DFT results

compound, system, method, remark, result
"amorphous mixed oxide of indium, gallium and zinc in the atomic proportions 4:2:3", "Ga atom (neighbours O at 1.83, 1.88, 1.89 and 2.28 Å; nearest metal Zn at 2.83 Å; 1.8 Å from the defect) at an O vacancy (charge +1; the missing O was bonded to 1 In and 2 Ga; nearest metals Ga at 1.8 Å, In at 1.9 Å, Ga at 2.9 Å, In at 3.0 Å and Zn at 3.3 Å)", r²SCAN, a learned potential made the glass; this form is never the stable one in HSE06, spin-up minus spin-down s-electron count in the atomic PAW sphere 0.034 electrons; on-site p spin magnetisation within the PAW radius 0.061 electrons; spin-up minus spin-down d occupation in the atom's PAW sphere 0.013 electrons
a-Ga-Zn-O (cation ratio Ga:Zn = 5:1), "O atom (neighbours Ga at 1.86 Å (which has 3 O), Ga at 1.87 Å (4 O), Zn at 2.05 Å (4 O); 2.74 Å from the defect) at an O vacancy (charge +1; the missing O was bonded to 3 Ga; nearest metals Ga at 1.5 Å, Ga at 1.9 Å, Ga at 2.2 Å, Ga at 3.2 Å and Ga at 3.6 Å)", HSE06 on r²SCAN geometries, a learned potential made the glass; this form is never the stable one in HSE06, spin-up minus spin-down s-electron count in the atomic PAW sphere 0.008 electrons; on-site p spin magnetisation within the PAW radius 0.078 electrons
amorphous InGaZnO4 cooled from the melt at 270 K/ps, "In atom (neighbours O at 2.06, 2.09, 2.09, 2.18 and 2.51 Å; nearest metal Zn at 3.03 Å; 3.67 Å from the defect) at an O vacancy (charge +1; the missing O was bonded to 1 In and 2 Ga; nearest metals Ga at 1.5 Å, Ga at 1.7 Å, In at 2.4 Å, In at 3.4 Å and In at 3.7 Å)", r²SCAN, a learned potential made the glass; this form is never the stable one in HSE06, spin-up minus spin-down s-electron count in the atomic PAW sphere 0.002 electrons; on-site p spin magnetisation within the PAW radius 0.000 electrons; spin-up minus spin-down d occupation in the atom's PAW sphere 0.000 electrons
a-In-Ga-O (cation ratio In:Ga = 1:1), "Ga atom (neighbours O at 1.82, 1.84, 1.86 and 2.20 Å; nearest metal Ga at 2.89 Å; 2.19 Å from the defect) at an O vacancy (charge +1; the missing O was bonded to 3 Ga; nearest metals Ga at 1.9 Å, Ga at 2.2 Å, Ga at 2.2 Å, Ga at 3.3 Å and In at 3.3 Å)", r²SCAN, a learned potential made the glass; it may ionize in a larger cell; this form is never the stable one in HSE06, spin-up minus spin-down s-electron count in the atomic PAW sphere 0.010 electrons; on-site p spin magnetisation within the PAW radius 0.011 electrons; spin-up minus spin-down d occupation in the atom's PAW sphere 0.003 electrons